First-principles data

According to DFT-PBEsol, W randomly substituted for Cu in Cu [Fm-3m] (concentration of 5.8 per 100 host sites) has a smallest nearest-neighbour separation between tungsten atoms of 2.43 angstrom, a minimum W–Cu nearest-neighbor distance of 2.53 angstrom and a smallest nearest-neighbour separation between copper atoms of 2.46 angstrom.